Computed values

H atom adsorbed on Rh(111) at a NH precoverage of 4.0 nm⁻², slab cell with a surface area of 1.01 nm² by rev-vdW-DF2 -> d$_{min}$(H–Rh), adsorbate H to surface Rh 1.84 angstrom